Calculated properties

formula; symmetry; functional; result
Cr1 Ni1 O9 P2 Zn1; Pnma, #62; hybrid DFT (HSE06); theoretical Eg (direct) 2.46 eV
ordered Hg0.5Zn0.5Te; I-42d, #122; GW (G0W0 from r2SCAN); "theoretical Eg (direct) 1.11 eV; quasiparticle weight at the valence band maximum 0.75; quasi-particle pole strength at the conduction band bottom 0.77; theoretical electronic band gap Eg with SOC included 0.86 eV; theoretical minimum vertical band gap in the presence of SOC 0.86 eV"